Calculated properties

Q: What does r2SCAN+D3(BJ) give for scandium(III) sulfide [Fddd, No. 70] (pressurized to 0.5 GPa) (remark: doubtful)?
A: The average electron effective mass is 0.45 m_e.

Q: What does DFT-PBEsol give for CsCl-type SrTe [Pm-3m] (at 1 GPa) (remark: doubtful: the gap is so narrow that the bands may be inverted)?
A: The average electron effective mass is 0.35 m_e.

Task: estimate the DFT (r2SCAN) result for ordered Cs0.5Rb0.5MgSb0.5P0.5 [P-3m1, No. 164].
Answer: average electron effective mass 0.20 m_e

Q: What does HSE06+D3(BJ) give for C6Cl2N2S4 [P2_1/c, No. 14] (pressurized to 2 GPa)?
A: The average electron effective mass is 1.11 m_e.

Task: estimate the DFT (r2SCAN) result for Tl2ScYSe4 [P-1, No. 2] (chemically ordered, P-1) (remark: doubtful).
Answer: average electron effective mass 1.01 m_e

Task: estimate the MS0 result for Sn2SeTe [Cm].
Answer: average electron effective mass 0.17 m_e

Task: estimate the DFT-PBEsol result for AlAgMo2O8 [P-3m1] (on the lattice of ScAgMo2O8).
Answer: average electron effective mass 2.15 m_e

Task: estimate the rVV10 result for C15H10O2 [P-1, No. 2] (pressurized to 3 GPa).
Answer: average electron effective mass 1.37 m_e

Q: What does MS0 give for krypton [Fm-3m, No. 225] (pressurized to 4 GPa)?
A: The average electron effective mass is 0.40 m_e.
Experiment gives Kr (solid, Fm-3m) at ambient pressure an electron mass of 0.5 m_e (from Wannier series of methyl iodide impurity, impurity absorption spectra).

Q: What does DFT (LDA) give for arsenic selenide [C2/m, No. 12] (pressurized to 1.5 GPa)?
A: The average electron effective mass is 0.12 m_e.
Experimentally, As2Se3 (phase not stated) at ambient pressure has an electron mass of 0.36 m_e.

Q: What does hybrid DFT (HSE06) give for InScK2O4 [P-6m2, No. 187] (+2% biaxial strain parallel to (0001))?
A: The average electron effective mass is 0.48 m_e.

Task: estimate the hybrid DFT (HSE06) result for sodium peroxide [Cmce, No. 64].
Answer: average electron effective mass 0.91 m_e

Q: What does DFT (r2SCAN) give for Ti4Co3IrBi4 [P-43m]?
A: The average electron effective mass is 1.55 m_e.

Q: What does N12 give for C6H6Br2N2O [P-1, No. 2] (using the C6H6I2N2O cell parameters) (remark: doubtful)?
A: The average electron effective mass is 3.39 m_e.

Task: estimate the DFT-PBEsol result for Sb2S3 [R-3c] (at 1 GPa) (remark: doubtful: it relaxed to a cell whose proportions differ from the given one's by over 8%).
Answer: average electron effective mass 0.20 m_e

Task: estimate the mBJ result for KH2PO3Se [Cm] (+1.2% shear strain between [100] and [010]).
Answer: average electron effective mass 0.87 m_e

Q: What does r2SCAN+rVV10 give for C6H12N2PdS4 [P-1] (at 4.5 GPa) (remark: doubtful)?
A: The average electron effective mass is 2.39 m_e.

Q: What does rSCAN give for LuAP [R3m, No. 160]?
A: The average electron effective mass is 1.66 m_e.

Task: estimate the MN12-SX result for As2SSe2 [C2/m, No. 12] (pressurized to 1 GPa).
Answer: average electron effective mass 0.19 m_e

Q: What does rSCAN give for B5AlN4P2 [R3]?
A: The average electron effective mass is 0.68 m_e.

Task: estimate the PBEsol+D3 result for ordered Cd0.5Zn0.5Se0.875Te0.125 [Pmm2, No. 25] (shear strain of +4.5% between the [001] and [100] directions).
Answer: average electron effective mass 0.07 m_e

Task: estimate the DFT (LDA) result for C11H8BrN3O [P-1, No. 2] (remark: doubtful).
Answer: average electron effective mass 3.17 m_e

Task: estimate the HSE06+D3 result for sulfur hexafluoride [Im-3m, No. 229] (pressurized to 6 GPa).
Answer: average electron effective mass 0.77 m_e

Task: estimate the DFT (LDA) result for cubic CaSiO3 perovskite [Pm-3m].
Answer: average electron effective mass 0.39 m_e